DFT results

When CrSnGeO6 [P42nm] is calculated with r2SCAN+U, the other spins edge below the valence band top is 0.22 eV and the other spins edge above the conduction band bottom is 1.87 eV.